{"formula": "monoclinic TiMo2Si5Ge", "sg": "C2, monoclinic", "xc": "r²SCAN-L", "N(E) within ~0.4 eV of E_F [states/eV per atom]": 0.365}